When the gas-phase reaction CrO2(NH2)2 → CrO2(NH2) + NH2 is calculated with a collision-limit estimate on PBE0-D3(BJ) (remark: not checked against measurements), the log10 of an upper bound on the high-pressure rate constant in s⁻¹ (200 °C) is -9.4, the log10 of an upper bound on the high-pressure rate constant in s⁻¹ (300 °C) is -4.6 and the log10 of an upper bound on the high-pressure rate constant in s⁻¹ (400 °C) is -1.3. We ran a collision-limit estimate on r²SCAN-D4//PBE0-D3(BJ) on the gas-phase reaction Si(SiH3)F3 → SiF3 + SiH3 (remark: not checked against measurements) and found that its log10 of an upper bound on the high-pressure rate constant in s⁻¹ (200 °C) is -17.0, its log10 of an upper bound on the high-pressure rate constant in s⁻¹ (300 °C) is -10.9 and its log10 of an upper bound on the high-pressure rate constant in s⁻¹ (400 °C) is -6.6. When the gas-phase reaction MgCp2(OH2) → MgCp2 + H2O is calculated with a collision-limit estimate on ωB97M(2)//PBE0-D3(BJ) (remark: not checked against measurements; at the collision or kT/h limit), the log10 of an upper bound on the high-pressure rate constant in s⁻¹ (200 °C) is 13.0. We ran a collision-limit estimate on ωB97M(2)//PBE0-D3(BJ) on the gas-phase reaction SnF4(NCMe) → SnF4 + MeCN (NCMe: acetonitrile) (remark: not checked against measurements) and found that its log10 of an upper bound on the high-pressure rate constant in s⁻¹ (200 °C) is 9.1, its log10 of an upper bound on the high-pressure rate constant in s⁻¹ (300 °C) is 10.5 and its log10 of an upper bound on the high-pressure rate constant in s⁻¹ (400 °C) is 11.4. We ran a collision-limit estimate on ωB97M-V//PBE0-D3(BJ) on the gas-phase reaction HfI → Hf + I (remark: not checked against measurements; spin-orbit coupling is treated only roughly) and found that its log10 of an upper bound on the high-pressure rate constant in s⁻¹ (200 °C) is -17.8, its log10 of an upper bound on the high-pressure rate constant in s⁻¹ (300 °C) is -12.2 and its log10 of an upper bound on the high-pressure rate constant in s⁻¹ (400 °C) is -8.3. We ran a collision-limit estimate on ωB97M-V//PBE0-D3(BJ) on the gas-phase reaction Cr(guan)3 → Cr(guan)2 + guan (guan: N,N'-diisopropyl-2-dimethylamidoguanidinato) (remark: not checked against measurements) and found that its log10 of an upper bound on the high-pressure rate constant in s⁻¹ (200 °C) is -6.3, its log10 of an upper bound on the high-pressure rate constant in s⁻¹ (300 °C) is -1.3 and its log10 of an upper bound on the high-pressure rate constant in s⁻¹ (400 °C) is 2.2. When the gas-phase reaction RuCpH(CO)2 → RuH(CO)2 + Cp is calculated with a collision-limit estimate on CCSD(T)//PBE0-D3(BJ) (remark: not checked against measurements), the log10 of an upper bound on the high-pressure rate constant in s⁻¹ (200 °C) is -31.9, the log10 of an upper bound on the high-pressure rate constant in s⁻¹ (300 °C) is -22.7 and the log10 of an upper bound on the high-pressure rate constant in s⁻¹ (400 °C) is -16.2. When the gas-phase reaction Ir(mmp)3 → Ir(mmp)2 + mmp (mmp: 1-methoxy-2-methyl-2-propoxo) is calculated with a collision-limit estimate on r²SCAN-D4//PBE0-D3(BJ) (remark: not checked against measurements), the log10 of an upper bound on the high-pressure rate constant in s⁻¹ (200 °C) is -0.5, the log10 of an upper bound on the high-pressure rate constant in s⁻¹ (300 °C) is 3.4 and the log10 of an upper bound on the high-pressure rate constant in s⁻¹ (400 °C) is 6.1. When the gas-phase reaction SiCl(OH)3 → Si(OH)3 + Cl is calculated with a collision-limit estimate on r²SCAN-D4//PBE0-D3(BJ) (remark: not checked against measurements), the log10 of an upper bound on the high-pressure rate constant in s⁻¹ (200 °C) is -36.1, the log10 of an upper bound on the high-pressure rate constant in s⁻¹ (300 °C) is -26.8 and the log10 of an upper bound on the high-pressure rate constant in s⁻¹ (400 °C) is -20.3. We ran a collision-limit estimate on PBE0-D3(BJ) on the gas-phase reaction Ti(nBu)Cl3 → TiCl3 + nBu (remark: not checked against measurements) and found that its log10 of an upper bound on the high-pressure rate constant in s⁻¹ (200 °C) is -2.6, its log10 of an upper bound on the high-pressure rate constant in s⁻¹ (300 °C) is 1.3 and its log10 of an upper bound on the high-pressure rate constant in s⁻¹ (400 °C) is 4.0. When the gas-phase reaction [In(OtBu)]2 → 2 In(OtBu) is calculated with a collision-limit estimate on r²SCAN-D4//PBE0-D3(BJ) (remark: not checked against measurements), the log10 of an upper bound on the high-pressure rate constant in s⁻¹ (200 °C) is 3.5, the log10 of an upper bound on the high-pressure rate constant in s⁻¹ (300 °C) is 6.4 and the log10 of an upper bound on the high-pressure rate constant in s⁻¹ (400 °C) is 8.4. When the gas-phase reaction Bi(SiH3)Cl2 → BiCl2 + SiH3 is calculated with a collision-limit estimate on ωB97M-V//PBE0-D3(BJ) (remark: not checked against measurements), the log10 of an upper bound on the high-pressure rate constant in s⁻¹ (200 °C) is -4.0, the log10 of an upper bound on the high-pressure rate constant in s⁻¹ (300 °C) is -0.2 and the log10 of an upper bound on the high-pressure rate constant in s⁻¹ (400 °C) is 2.5. We ran a collision-limit estimate on r²SCAN-D4//PBE0-D3(BJ) on the gas-phase reaction WOCl4(OMe2) → WOCl4 + Me2O (remark: not checked against measurements; at the collision or kT/h limit) and found that its log10 of an upper bound on the high-pressure rate constant in s⁻¹ (400 °C) is 13.1. We ran a collision-limit estimate on ωB97M(2)//PBE0-D3(BJ) on the gas-phase reaction YHCl2 → YCl2 + H (remark: not checked against measurements) and found that its log10 of an upper bound on the high-pressure rate constant in s⁻¹ (200 °C) is -15.8, its log10 of an upper bound on the high-pressure rate constant in s⁻¹ (300 °C) is -10.2 and its log10 of an upper bound on the high-pressure rate constant in s⁻¹ (400 °C) is -6.3. We ran a collision-limit estimate on ωB97M(2)//PBE0-D3(BJ) on the gas-phase reaction Ir(hfac)3 → Ir(hfac)2 + hfac (hfac: hexafluoroacetylacetonato) (remark: not checked against measurements) and found that its log10 of an upper bound on the high-pressure rate constant in s⁻¹ (200 °C) is -16.7, its log10 of an upper bound on the high-pressure rate constant in s⁻¹ (300 °C) is -9.9 and its log10 of an upper bound on the high-pressure rate constant in s⁻¹ (400 °C) is -5.1. When the gas-phase reaction Nb(O)Me3 → Nb(O)Me2 + Me is calculated with a collision-limit estimate on CCSD(T)//PBE0-D3(BJ) (remark: not checked against measurements; a structure keeps a stray imaginary mode), the log10 of an upper bound on the high-pressure rate constant in s⁻¹ (200 °C) is -15.5, the log10 of an upper bound on the high-pressure rate constant in s⁻¹ (300 °C) is -9.7 and the log10 of an upper bound on the high-pressure rate constant in s⁻¹ (400 °C) is -5.5.